tetragonal Ti12Cu3Ni (space group I4/mmm) ([110] axis strained uniaxially by +2%) was studied in HSE06 hybrid DFT, where its volume per atom equals 15.7 Å3/atom.

cubic YIn3N4 (space group Pm-3m) (using the ScIn3N4 cell parameters) was studied in PET-OMAD-S (machine-learned potential), where its longitudinal wave velocity of the polycrystalline aggregate equals 6.789 km/s, its shear sound speed (polycrystalline) equals 3.814 km/s and its ΘD (elastic) equals 547.8 K.

Within DFT-LDA, monoclinic Sb2Ga2STe5 (space group Cm) (remark: doubtful: it includes the strain energy of another functional's geometry) is found to have a formation enthalpy of -0.06 eV atom⁻¹.

Mo2SnS2Se4 (space group P3m1) was studied in PBEsol+DMFT, where its largest persistent d-electron local moment in the paramagnet equals 0.042 μB, its max. instantaneous d moment equals 1.788 μB and its quasiparticle mass enhancement 1/Z equals 1.049.

Within HSE06 hybrid DFT, trigonal La2Al2Pb3Ge (space group P3m1) ([11-20] axis strained uniaxially by +1.6%) is found to have a mean density of states in a window of roughly ±0.2 eV centred on EF of 0.417 states/eV per atom, a strain energy of 1.435 meV/atom and a uniaxial stress σ (positive in tension) of 0.960 GPa.

tetragonal carbon diselenide (space group P42/mnm) was studied in r2SCAN+rVV10 (remark: doubtful), where its electron effective mass m* equals 1.11 m0.

Within PET-OMAD-S (machine-learned potential), tetragonal SrPt2PbGe (space group P4/nmm) (remark: without LO-TO splitting) is found to have a highest optical phonon frequency at Γ of 237 cm^-1.

Within r2SCAN meta-GGA, orthorhombic Hf2TiNi4Ge4 (space group Immm) ([010] axis strained uniaxially by +1.6%) is found to have a cell parameter a of 3.859 Å, a b-axis length of 6.517 Å, a cell parameter along the c axis of 12.69 Å, a density ρ of 9.678 g/cc, an average nearest-neighbor distance of 2.459 Å and a shortest bond length from Ge to its first coordination sphere of 2.350 Å.

rhombohedral SrBiFeNbO6 (space group R3) was studied in DFT (PBEsol), where its net magnetization equals 0.40 μB/atom.

tetragonal Co2Ni9As (space group P4/mmm) (-1.6% equibiaxial strain in (001)) was studied in DFT (PBEsol), where its volume per atom equals 10.5 Å3/atom.

Within TM, orthorhombic Mg2Co2Ga (space group Immm) (using the Mg2Pd2Ga cell parameters) is found to have a net magnetization of 0.32 μB/atom.

tetragonal VMnAl2 (space group P4/mmm) (-1.5% equibiaxial strain in (001)) was studied in OFR2, where its mean density of states in a window of roughly ±0.2 eV centred on EF equals 0.662 states/eV per atom, its average Fermi velocity equals 3.396 10⁵ m/s, its spin polarisation in the vicinity of the Fermi level equals -3.15 % and its maximum local spin moment equals 2.562 μB.